According to r2SCAN+rVV10, the band of the W-F stretch of F bonded to W (the higher in wavenumber of 2 such; one mode per cell) at the reacting site before the step O-H* + O-WF5* → (O)2WF4* + HF (earlier: WF6 binds at O-H and loses F as HF) on amorphous InGaZnO4 surface carrying 6.9 × 10¹⁴ OH/cm² (1.2 nm² cell) (remark: one small patch, and a learned potential made the glass) has a mean internuclear distance r of the bonds taking part in the stretch of 1.864 Å and a Cartesian force constant of the bonded pair projected onto the bond axis of 24.4 eV/Å².
According to transition-state theory on PBE0-D3(BJ) on r2SCAN+rVV10 geometries, one Kr atom in HfAl2O5 (amorphous) (remark: not checked against measurements; a learned potential made the glass; uncertain by an order of magnitude or more; a real film may be far more permeable; in some cells one of the path's saddles is unconfirmed, so the barrier may be too low, or a lower path may be missing) has a decadic logarithm of the gas permeability coefficient in mol/(m s Pa), low-concentration limit, 25 °C, median of 5 model cells of -123.9, a decadic logarithm of the gas permeability coefficient in mol/(m s Pa), low-concentration limit, 200 °C, median of 5 model cells of -83.5 and a decadic logarithm of the gas permeability coefficient in mol/(m s Pa), low-concentration limit, 400 °C, median of 5 model cells of -63.0.
According to rev-vdW-DF2, CH2CH2OH adsorbed on Ir(111) precovered with 1.9 (Cp) per nm² (1.61 nm² cell) (remark: the layer has a lower arrangement that the search missed) has a Bader charge on the adsorbate (net) of -0.15 e, a change in surface work function after adsorption of -0.19 eV and a harmonic ν_max of the adsorbate of 3444 cm-1.
According to RPBE on rescaled r2SCAN geometries, a free-standing 1.95 nm thick (100) film of OsAl in Pm-3m (13 atomic layers, both faces Al-terminated, 300 K, current along [010]) (remark: not checked against measurements) has a width-normalized ballistic conductance at ΔE_F = -0.2 eV of 28.2 G₀/nm, a width-normalized ballistic conductance at ΔE_F = -0.1 eV of 27.4 G₀/nm, a width-normalized ballistic conductance at ΔE_F = +0.1 eV of 23.3 G₀/nm and a width-normalized ballistic conductance at ΔE_F = +0.2 eV of 20.5 G₀/nm.
At the rev-vdW-DF2//r2SCAN+rVV10 level, the reaction N2H4 → NHNH2* + H* (dissociative adsorption) on unpassivated InAs(110) surface (1.57 nm² cell) (remark: not checked against measurements) shows an E_ads before reaction (negative = bound) of -1.08 eV, an E(product) − E(separated reactants) of 0.53 eV and an energy of the product at the best site found, relative to the separated reactants of -0.20 eV.
According to r2SCAN+rVV10, a gain peak (mostly the N-H stretch of hydrogen-bonded NH2 bonded to Si) in the infrared difference spectrum (after less before, reacting groups only, field normal to the surface, 20 cm-1 line width) of the step N-HfCl2(NH2)* + NH3 → N-HfCl(NH2)2* + HCl (earlier: HfCl4 binds at N-H and loses Cl as HCl, then NH3 replaces the grafted group's Cl with NH2, releasing HCl) on β-Si3N4(0001) with 6.0 NH2/nm² and 6.0 NH/nm² (1.5 nm² cell) (remark: such values missed their lab check in r2SCAN+rVV10; the product may have lower forms) has a harmonic frequency of 3282 cm-1.
At the r2SCAN + Landauer transport level, Ta substituting for Al at the (211) twin boundary of θ-CuAl2 (2.71 solute atoms per nm²) (remark: this method missed its lab check on pure metals' clean boundaries; may include another fault beside the boundary; the solute changed the boundary's structure; may not be converged) shows a Δγ_GB (specific resistance change from the clean GB) of 0.317 fΩ m², an AR of 1.23 fΩ m², a ⟨R⟩, average electron reflection probability of 53.9 % and an area-normalized Landauer conductance of 0.4379 ×10¹⁵ S/m².
According to r2SCAN with semicore states, an O atom (bonded to 1 In, 1 Ga and 1 Zn at 1.80 to 2.07 Å) in amorphous InGaZnO_x (In/Ga/Zn molar ratio 5/1/6) (defect-free, quenched sample 7) (remark: such values missed their lab check; a learned potential made the glass) has a ¹⁷O QCC (C_Q) of 4.95 MHz.
At the DFT (r2SCAN) level, the vacancy-boron pair (v_O–B_Be) in bromellite (BeO) (charge +1, C3v symmetry, atom: the defect's B, with 3 O as neighbours) shows a largest eigenvalue of the on-site force-constant matrix (all other atoms held fixed) of 21.1 eV/Å², a self-force constant along the middle principal axis with the rest of the lattice frozen of 21.0 eV/Å² and an on-site force constant along the softest direction (all other atoms fixed) of 17.0 eV/Å².
At the collision-limit rate theory on PW6B95-D3(BJ)//ωB97X-D3(BJ) level, the gas-phase ligand exchange ZnCl2 + Al(N(CH3)2)3 → Zn(N(CH3)2)Cl + Al(N(CH3)2)2Cl (remark: not checked against measurements; no saddle was found, and the real rate may be far lower; the pair may be trapped as a complex) shows an upper-bound log₁₀[k_∞(100 °C)/(cm³ molec⁻¹ s⁻¹)] of -12.4, an upper-bound log₁₀[k_∞(200 °C)/(cm³ molec⁻¹ s⁻¹)] of -11.3, an upper-bound log₁₀[k_∞(300 °C)/(cm³ molec⁻¹ s⁻¹)] of -10.7 and an upper-bound log₁₀[k_∞(400 °C)/(cm³ molec⁻¹ s⁻¹)] of -10.3.
According to hybrid DFT (HSE06), the antimony-gallium pair (Sb_Sn–Ga_Sn) in tetragonal rutile SnO2 (charge +1, spin 1/2, about Cs symmetry, nucleus: Sn with 6 O at 2.00 to 2.18 Å, 2.18 Å from the atom with the most spin) (remark: the isotropic part lacks core polarization) has an a_iso(¹¹⁹Sn) of 112 MHz and an axial component b of the tin-119 hyperfine tensor (A∥ = A_iso + 2b) of 4.89 MHz.
According to LAK on r2SCAN geometries, an O atom (bonded to 2 In and 1 Ga; 3.47 Å from the defect) at interstitial H (charge +1; as a hydroxyl; nearest metals Ga at 2.6 Å, Zn at 2.6 Å, In at 2.7 Å, In at 2.7 Å and In at 2.7 Å) in amorphous InGaZnO_x (In/Ga/Zn molar ratio 2/3/1) (remark: such values missed their lab check; a learned potential made the glass; the structure isn't a minimum in HSE06; includes a lasting rearrangement of the glass) has a ¹⁷O QCC (C_Q) of 4.14 MHz.
According to r2SCAN+rVV10, the etch step (*Si)(*SiH)2SiBr + Br2(g) → (*Si)(*SiH)SiBr2 + *SiHBr (Br2 breaking the Si-Si chain bond) on (110) surface of silicon with every outermost atom terminated by a single hydrogen atom (1.25 nm² cell) (remark: a ligand bridges two atoms, which the equation doesn't show; other bonds change too) has a zero-point energy correction to the reaction energy relative to the separated reactants of 0.02 eV.
According to r2SCAN on HSE06 geometries, the strontium-silicon pair (Sr_La–Si_La) in hexagonal La2O3 (charge +1, spin 1/2, about C1 symmetry, nucleus: O with 5 La at 2.61 to 2.81 Å and 3 O at 2.80 to 2.98 Å, with the most spin) (remark: a lower, rearranged state exists; in a test radical the isotropic part was over 25% off the all-electron value) has a ¹⁷O isotropic hyperfine coupling constant of -90.8 MHz and an axial component of the ¹⁷O hyperfine tensor, (A∥ − A_iso)/2 of -116 MHz.
According to LDA on rescaled PBEsol geometries, the (221) surface of Co in Fm-3m (unreconstructed, vicinal to (111)) (remark: not checked against measurements) has an E_surf of 3.03 J/m2. In the lab, Co (Fm-3m) shows a mean surface energy of 2.282 J/m² (high temperature, near melting point).
According to DFT (r2SCAN), an O atom (bonded to 3 In and 1 Ga; 3.18 Å from the defect) at an O vacancy with one H 3.2 Å away (charge -1; as H on metal; the missing O was bonded to 2 In, 1 Ga and 1 Zn; the metals nearest to the vacant site are Ga at 1.5 Å, In at 1.9 Å, In at 2.1 Å, Ga at 3.7 Å and In at 3.8 Å) in amorphous InGaZnO_x (In/Ga/Zn molar ratio 4/1/1) (remark: such values missed their lab check; a learned potential made the glass; it may ionize in a larger cell; metals trap two of the electrons, and in HSE06 such forms are almost never as stable as charge +1; includes a lasting rearrangement of the glass) has a ¹⁷O QCC (C_Q) of 2.46 MHz and an asymmetry η_Q of the quadrupole coupling tensor of 0.86.
At the optB86b-vdW on r2SCAN geometries level, cobalt on the silicon site in RuSi in Pm-3m (rich limits set by the pure elements or spontaneous vacancies, ignoring other compounds) (remark: not checked against measurements; a structure wasn't relaxed in its final electronic state; may not be converged with the cell's size) shows a heat of solution of bulk cobalt at the Ru-rich limit of 0.60 eV and a heat of solution of bulk cobalt at the Si-rich limit of 1.20 eV.
According to DFT (r2SCAN), Tl-doped 3C-SiC (F-43m) with 6.25% of the C sites substituted (3.0×10²¹ cm⁻³) (periodic array of neutral dopants, at the undoped r2SCAN lattice, no spin-orbit coupling) (remark: not checked against measurements; the valence band edge is ill-defined) has a theoretical mean energy of the second-lowest majority-spin in-gap impurity band relative to the VBM of 1.54 eV, a theoretical second-lowest majority-spin in-gap impurity band bottom above the VBM of 1.10 eV, a theoretical second-lowest majority-spin in-gap impurity band, top above E_VBM of 1.99 eV, an electron occupancy of the next-to-lowest majority-spin impurity band in the gap of 83 %, a Tl weight of the second-lowest majority-spin in-gap impurity band of 30 % and a projection of the second-lowest majority-spin in-gap impurity band onto the atoms adjacent to Tl of 24 %.
At the r2SCAN + Kubo-Greenwood on PBEsol geometries level, amorphous Ti36Al54N10 (a-Ti36Al54N10) (melt-quenched, atoms at rest) (remark: this method missed its lab check on glasses; a learned potential made the glass) shows a residual resistivity ρ_0 of 184 μΩ-cm.
According to rev-vdW-DF2, Ti(N(CH3)2)2Cl2 adsorbed on Al-terminated γ-TiAl(110) precovered with 3.7 N(CH3)2 per nm² (1.37 nm² cell) (remark: this method missed its lab check on clean surfaces) has an adsorption energy (negative values indicate binding) of -0.59 eV.
According to r2SCAN ΔSCF on r2SCAN+rVV10 geometries, a C atom (bonded to 2 H, N and C; C-N 1.51 Å, C-C 1.52 Å) of intact adsorbed Hf(NEt2)4 on amorphous SiO2 with 4.1 F per nm² (coverage 0.69 per nm²) (remark: its lab check passed, but had no case like this; one small patch, and a learned potential made the glass; the surface is metastable, as it has a lower form) has a C 1s BE (vs. E_vac of the adsorbate-free surface, one-point calibration to experiment) of 291.74 eV.
According to TASK on r2SCAN geometries, SiGe (F-43m) with a substitutional beryllium concentration of 1.5×10²¹ cm⁻³ (6.25% of the silicon sublattice) (ordered alloy, periodic array of neutral dopants, at the undoped r2SCAN lattice, no spin-orbit coupling) (remark: not checked against measurements) has a theoretical host E_g without dopants of 1.105 eV.
According to optB86b-vdW on r2SCAN geometries, migration of the rhodium interstitial in TiSi in Pnma (axes b < c < a) (remark: not checked against measurements) has an E_m along [010] of 1.36 eV, an activation energy for migration in three dimensions of 1.51 eV and a solution energy at the highest saddle point, relative to bulk Rh of 3.97 eV.
According to G0W0@ωB97X-D3(BJ)//ωB97X-D3(BJ), gaseous GeH2 (name: germylene) has a binding energy of occupied level 1, counted from the highest, with levels of like energy grouped of 9.5 eV, a binding energy of occupied level 2, counted from the highest, with levels of like energy grouped of 11.7 eV and a binding energy of occupied level 3, counted from the highest, with levels of like energy grouped of 17.5 eV.
According to DFT (r2SCAN), strontium on the hafnium site in HfZrO4 in Pc (net spin 1 μB at charge +1 and 0 μB at charge 0) (remark: the same atoms are lower as another defect; the host also self-traps holes; such energies were too low in their lab check) has a vertical photoionisation energy for hole release from charge state +1 of 1.29 eV.
According to HSE06//r2SCAN+rVV10, the reaction O(g) → O(surface) on H-capped Ge(110) (H:Ge = 1:1 in the top layer) carrying 17.7 adsorbed O per nm² (1.36 nm² cell) (remark: r2SCAN+rVV10 missed its lab check on metals; a rebuilt layer, which a real surface needn't reach) has an average reaction energy from zero to this coverage of -5.27 eV.
According to rev-vdW-DF2, the reaction SiH2Cl2* → SiH2Cl* + Cl* on Si-terminated PtSi(011) (axes b < a < c) precovered with 5.1 F per nm² (1.58 nm² cell) (remark: this method missed its lab check on clean surfaces' barriers) has an intrinsic activation energy of the surface step, from the adsorbed reactant of 1.78 eV and a transition-state energy referenced to the vapour-phase reactant of 1.43 eV.
At the CCSD(T)//ωB97X-D3(BJ) level, the gas-phase protolysis Ti(OH)2Br2 + H2O → Ti(OH)3Br + HBr (remark: the same calculation in ωB97M-V missed its lab check on activation energies; its basis overbinds saddles with such heavy atoms, so the barrier is probably too low) shows a ΔH‡(298 K) relative to separated reactants on the singlet surface of 25.9 kJ/mol.
At the level of a mean-field microkinetic model on optB88-vdW//rev-vdW-DF2 (worse than guessing on published processes), thermal ALD of CuAl on Al/Cu-terminated η2-CuAl(001) (axes b < c < a) from Cu(hfac)(vtms), then AlH(CH3)2 (doses: 10 Pa for 2 s then 100 Pa for 10 s, with 5 s purges, hfac: hexafluoroacetylacetonate, vtms: vinyltrimethylsilane, SiC5H12) (remark: this model missed its lab check; the precursor already loosens a ligand as it lands; the model has no sink for the precursor's carbon, so any that stays limits growth; some by-products' volatility is assumed; saturation is unsure, as dense layers rebuild the surface; the cycles deposit an excess of the co-reactant's metal, with solid Al2O3 favoured; the co-reactant alone keeps depositing its own metal) shows a net per-cycle Al growth at 200 °C of 240 atoms/nm², a net per-cycle Cu growth at 200 °C of 0.00 atoms/nm², a net per-cycle Al growth at 300 °C of 66000 atoms/nm² and a net per-cycle Cu growth at 300 °C of 0.15 atoms/nm².
At the harmonic transition-state theory on RPBE//rev-vdW-DF2 level, the reaction Rh(EtCp)(cod)* → Rh(cod)* + (EtCp)* on Rh(111) precovered with 10.2 H per nm² (1.57 nm² cell, cod: 1,5-cyclooctadiene) (remark: the path may rise further; any barrier to entering the layer is left out; only an estimate, as no saddle converged; may be too fast, as any rise to the separated fragments isn't counted) shows a decadic logarithm of the reactive sticking coefficient at 300 °C in the absence of blocking by the layer of -16.0.
According to RPBE on r2SCAN geometries, platinum on the molybdenum site in Mo3Al in Pm-3n (rich limits set by the pure elements or spontaneous vacancies, ignoring other compounds) (remark: not checked against measurements) has a heat of solution of bulk platinum at the Mo-rich limit of 0.29 eV and a heat of solution of bulk platinum at the Al-rich limit of -0.01 eV.
At the DFT (r2SCAN) level, the vacancy-lutetium pair (v_O–Lu_Hf) in baddeleyite-type HfO2 (on the O site with 3 Hf neighbours at a mean 2.08 Å, net spin 1 μB at charge 0 and 0 μB at charge -1) (remark: such energies were too low in their lab check) shows a vertical photoionisation energy for electron release from charge state -1 of 1.71 eV.